First-principles data

1. Ti-Ru compound Ti2Ru (Cmcm, no. 63), (010) facet, film thickness 19.8 Å: r2SCAN meta-GGA specific surface energy 2.55 J/m²
2. ScPtGa (Pnma), (010) surface, 6.5 Å film: DFT (PBEsol) specific surface energy 1.75 J/m²
3. Pt-Ni-Cu compound Pt5NiCu6 (Immm, no. 71), (001) facet, film thickness 5.7 Å: r2SCAN meta-GGA (remark: doubtful: it includes the strain energy of another functional's geometry) specific surface energy 1.84 J/m²
4. K2NiF6 (potassium nickel fluoride) (Fm-3m, no. 225), (110) facet, film thickness 11.4 Å: PBEsol+U (remark: doubtful: it includes the strain energy of another functional's geometry) specific surface energy 0.19 J/m²
5. La-Rh compound La2Rh (R-3m, no. 166), (11-20) facet, film thickness 8.5 Å: optPBE-vdW (remark: doubtful: it includes the strain energy of another functional's geometry) specific surface energy 0.98 J/m²
6. Gd-Ag compound GdAg2 (I4/mmm, no. 139), (101) facet, film thickness 13.7 Å: DFT (PBEsol) specific surface energy 1.34 J/m²
7. RbGdO2 (rubidium gadolinium oxide) (R-3m, no. 166), (11-20) facet, film thickness 5.3 Å: PBEsol+SOC specific surface energy 1.07 J/m²
8. CaPt2GeSi(100) (P4/nmm, no. 129), film thickness 6.4 Å: r²SCAN+SOC specific surface energy 1.03 J/m²
9. HfPo(11-20) (P63/mmc, no. 194), film thickness 9.3 Å: r²SCAN+SOC (remark: doubtful: it includes the strain energy of another functional's geometry) specific surface energy 0.62 J/m²
10. Hf2N (Pnnm), (010) surface, 8.2 Å film: DFT (PBEsol) specific surface energy 2.74 J/m²
11. Sr-Mg-Pd compound SrMgPd2 (R-3m, no. 166), (11-20) facet, film thickness 4.5 Å: r²SCAN+rVV10 (remark: doubtful: it includes the strain energy of another functional's geometry) specific surface energy 1.07 J/m²
12. Mo-Ni-Au compound MoNiAu2 (P4mm, no. 99), (110) facet, film thickness 3.9 Å: r2SCAN meta-GGA specific surface energy 1.64 J/m²
13. La-Rh-Sn compound La2RhSn4 (Amm2, no. 38), (010) facet, film thickness 6.9 Å: DFT (PBEsol) (remark: doubtful: the cell's symmetry or starting geometry may have kept it from a lower structure) specific surface energy 1.17 J/m²
14. Sc2InN3 (scandium indium nitride) (Pmmn, no. 59), (100) facet, film thickness 9.6 Å: BEEF-vdW (remark: doubtful: it includes the strain energy of another functional's geometry) specific surface energy 2.17 J/m²
15. Sr4Zn (I4/m), (001) surface, 8.0 Å film: r2SCAN meta-GGA specific surface energy 0.53 J/m²
16. Rb2PdI6 (rubidium palladium iodide) (Fm-3m, no. 225), (111) facet, film thickness 12.8 Å: MACE-MPA-0 (machine-learned potential) specific surface energy 0.03 J/m²
17. AlNbO4 (aluminum niobium oxide) (C2/c, no. 15), (010) facet, film thickness 10.1 Å: SOGGA (remark: doubtful: it includes the strain energy of another functional's geometry) specific surface energy 1.72 J/m²
18. Ta-Nb compound Ta4Nb5 (P-3m1, no. 164), (10-10) facet, film thickness 12.0 Å: PET-OMat-S (machine-learned potential) specific surface energy 2.24 J/m²
19. Mg-Ru-Pd-Sn compound Mg3RuPd2Sn3 (P-62m, no. 189), (10-10) facet, film thickness 13.1 Å: r²SCAN+SOC (remark: doubtful: it includes the strain energy of another functional's geometry) specific surface energy 1.11 J/m²
20. Y-Ni-Ga compound YNi2Ga (P63/mmc, no. 194), (11-20) facet, film thickness 10.2 Å: DFT (PBEsol) specific surface energy 1.73 J/m²
21. Sc3PtZn3Si2 (scandium platinum zinc silicide) (P-62m, no. 189), (10-10) facet, film thickness 16.9 Å: HSE06 hybrid DFT (remark: doubtful: it includes the strain energy of another functional's geometry) specific surface energy 1.63 J/m²
22. Ge5Si4C(11-20) (R3m, no. 160), film thickness 7.6 Å: PET-OMat-S (machine-learned potential) specific surface energy 0.75 J/m²
23. MgPb2SSe2(010) (Imm2, no. 44), film thickness 11.8 Å: rSCAN (remark: doubtful: it includes the strain energy of another functional's geometry) specific surface energy 0.16 J/m²
24. CsBH4(110) (F-43m, no. 216), film thickness 12.8 Å: r²SCAN+rVV10 specific surface energy 0.25 J/m²
25. Ta-Co-Al compound TaCo5Al4 (P4/mmm, no. 123), (101) facet, film thickness 8.2 Å: DFT (PBEsol) specific surface energy 3.07 J/m²
26. LaAuGe (lanthanum gold germanide) (P-6m2, no. 187), (11-20) facet, film thickness 8.8 Å: PET-MAD-S 1.6 (machine-learned potential) specific surface energy 1.19 J/m²
27. Ga2AlAsSe3(010) (Cm, no. 8), film thickness 5.8 Å: WC (remark: doubtful: it includes the strain energy of another functional's geometry) specific surface energy 0.55 J/m²
28. SrMg2AuGa (I4mm), (100) surface, 6.6 Å film: PET-OMAD-S (machine-learned potential) specific surface energy 0.78 J/m²
29. Ti-W compound TiW6 (R-3, no. 148), (11-20) facet, film thickness 5.9 Å: DFT (PBEsol) specific surface energy 3.88 J/m²
30. Ni6SnSe2 (I4mm), (100) surface, 7.3 Å film: SOGGA (remark: doubtful: it includes the strain energy of another functional's geometry) specific surface energy 1.49 J/m²
31. LiSrAs (Pnma), (010) surface, 6.7 Å film: MACE-MPA-0 (machine-learned potential) specific surface energy 0.68 J/m²
32. Zr-Mo-Rh compound Zr2MoRh (Fm-3m, no. 225), (110) facet, film thickness 9.2 Å: HSE06 hybrid DFT (remark: doubtful: it includes the strain energy of another functional's geometry) specific surface energy 2.30 J/m²